We ran rev-vdW-DF2 on CF2CCHC(CF2)OH on Al-terminated θ-CuAl2(001) (remark: this method missed its lab check; some starts fell apart, so it may be short-lived) and found that its Ead (negative = bound) is -3.28 eV and its ΔEf [H2O(g)/CH4(g)/HF(g)/H2(g) reference] is 8.03 eV. We ran CCSD(T)//ωB97X-D3(BJ) on the gas-phase insertion reaction of SiCl2 with NbF5 giving Nb(SiCl2F)F4 (remark: the same calculation in ωB97M-V missed its lab check on transition metals' reaction enthalpies) and found that its reaction enthalpy ΔHr (298 K) is -118.6 kJ mol⁻¹.